Calculated properties

Formula, Space group, Case, Theory, Remark, Result
CdHgS2, R3m, "(11-20) surface, 4.1 Å film", HSE06@PBE, -, theoretical band gap Eg 2.5 eV
r-BN, "R3m, No. 160", "freestanding sheet, number of layers: 3", HSE06, doubtful, ionization potential (IP) 6.7 eV